DFT results

PNF2 (Cmc21), Sn substituting for P, 1 in 8
functional: rVV10
total spin magnetic moment of the cell: 1 Bohr magnetons
highest spin moment of any atom: 0.269 Bohr magnetons

AsGa3InP3(11-20) slab (R3m), 9.9 Å film
functional: MS0
ionization potential (IP): 5.30 eV

Hf2S6Sn, nanosheet
functional: GGA-PBEsol
conduction band minimum below the vacuum level: 5.81 eV

Sn3O4 (tritin tetroxide) (P2_1/c)
functional: r2SCAN+D3(BJ)
lattice constant a: 8.157 Å
unit-cell parameter b: 4.849 Å
unit cell dimension c: 5.756 Å

GeHf3O8 (P2/m), neutral Hf monovacancy (V(Hf)) (site 2 of 2), 24-atom cell
functional: CAM-B3LYP
remark: doubtful
calculated maximum bandgap in the neighbourhood of the Fermi energy: 4.718 eV

Pd5SeZn (P4/mmm), substitutional Co impurity at the Pd site (Co(Pd)) (12-fold site), 1 in 20
functional: GGA-PBEsol
lattice constant a: 3.925 Å
unit cell dimension c: 6.889 Å
average bond length at the dopant site (12 nearest neighbors): 2.702 Å
relative change in volume per atom: -0.501 %

CaCo4Ge4La(101) slab (P4/mmm), 14.8 Å film
functional: r2SCAN-L
remark: doubtful: it includes the strain energy of another functional's geometry
E_surf: 1.41 J m-2

Cu2SnTe3(010) slab (Imm2), 19.3 Å film
functional: MS-B86bl
near-Fermi-level density of states (DOS, window half-width ≈ 0.2 eV): 0.098 states/eV per atom

CaHg2 (P6/mmm)
functional: PET-OMat-S (machine-learned potential)
average volume per atom: 26.5 Å³/atom

AgInZr2 (P4/mmm)
functional: r²SCAN
lattice constant a: 3.138 Å
unit cell dimension c: 8.448 Å

ZrSnS2Se2 (Cc), Al substituting for Sn, 1 in 4
functional: r²SCAN
lattice constant a: 10.52 Å
unit-cell parameter b: 10.77 Å
unit cell dimension c: 7.400 Å
average bond length at the dopant site (6 nearest neighbors): 2.527 Å
relative change in volume per atom: -2.808 %

Hf2Cu2Ga (P4/mbm), (101) surface, 13.2 Å film
functional: r2SCAN+SOC
remark: doubtful: it includes the strain energy of another functional's geometry
E_surf: 2.15 J m-2

Ba2SrAu (P4/mmm), Ca substituting for Ba, 1 in 16
functional: HSE06
near-Fermi-level density of states (DOS, window half-width ≈ 0.4 eV): 0.884 states/eV per atom

HfSi2TaW2(110) slab (Fmm2), 8.7 Å film
functional: r2SCAN+SOC
remark: doubtful: it includes the strain energy of another functional's geometry
E_surf: 2.46 J m-2

Ir2LaTa2 (I4/mmm), neutral Ir on the Ta site (Ir(Ta)), 25-atom cell, from the pure elements
functional: GGA-PBEsol
E_f: 0.70 eV

Ag3K2RbSb2 (R-3m), neutral K monovacancy (V(K)), 32-atom cell, from the pure elements
functional: r2SCAN+D3(BJ)
remark: doubtful: it includes the strain energy of another functional's geometry
E_f: 2.43 eV